Simulation summary

HSE06 run on KSrPtIrO6 (P21/m) finished: calculated band gap = 1.47 eV
HSE06 run on NaLa3GeS3 (I4132) finished: calculated band gap = 0.16 eV
r2SCAN run on PbAu8In7Se16 (P-4) finished: calculated band gap = 0.27 eV
r2SCAN+rVV10 run on CsNa3In4Te8 (Pccm) finished: calculated band gap = 1.03 eV
r2SCAN+rVV10 run on Na2Ni2Rh2AlSi3 (P4mm) finished: calculated band gap = 0.00 eV
r2SCAN run on TiRu4Ta3O16 (Pmm2) finished: calculated band gap = 0.00 eV
DD-r2SCANH run on CaMgAlPN4 (Pc) finished: calculated band gap = 5.27 eV
HSEsol run on Cs16Ag7Bi8InBr48 (I4/m) finished: calculated band gap = 1.39 eV
r2SCAN run on YFeNiSi2 (I-4m2) finished: calculated band gap = 0.00 eV
r2SCAN run on La5Tl2 (C2/c) finished: calculated band gap = 0.00 eV
DD-RSH-CAM with spin-orbit coupling run on ZnSc3InGa4TiO15 (P21) finished: calculated band gap = 5.65 eV
HSE06 run on GdGe39PSe32S7 (P1) finished: calculated band gap = 1.68 eV
B3LYP run on BeCd7PbSi7As12P4 (P1) finished: calculated band gap = 1.41 eV
r2SCAN+D4 run on GeSb2O6 (P312) finished: calculated band gap = 2.12 eV
r2SCAN run on MgFe2Ir4Be (I41/amd) finished: calculated band gap = 0.00 eV
HSE06 run on Al7O9N (C2/m) finished: calculated band gap = 4.46 eV
DD-RSH-CAM with spin-orbit coupling run on Ba18AgN6F17 (P1) finished: calculated band gap = 2.64 eV
HSE06 run on Cs3Mo5RuSb3Se3 (Amm2) finished: calculated band gap = 0.60 eV
r2SCAN run on TaNb2AuC2S (R3m) finished: calculated band gap = 0.00 eV
HSE06 run on Ag2BeSiSe4 (Pc) finished: calculated band gap = 2.55 eV
HSE06 run on MgZn2Te2Se (P3m1) finished: calculated band gap = 2.35 eV
HSE06 run on metaarsenic acid (C2/c) finished: calculated band gap = 4.74 eV
HSE06 run on Cs2HfI4Cl2 (C2/m) finished: calculated band gap = 3.16 eV
HSE06 run on In32P31I (P-43m) finished: calculated band gap = 0.00 eV